Simulation summary

## initially bare Cu(100), then modified (added Cl: 3.9 per nm²), recoil ejection of Cu from the surface, kick along the outward normal to the Cu atom, which has 8 Cu-Cu and 1 Cu-Cl bonds to the surface and lies 1.69 Å below the highest atom, 1.01 nm² cell at 0 K, one trajectory after a recoil of 5.417 eV
r²SCAN molecular dynamics results
magnetization integrated over the atomic spheres of the Cu at 137.19 fs: 0.24 Bohr magnetons
magnetization integrated over the atomic spheres of the Cu at 181.85 fs: 0.28 Bohr magnetons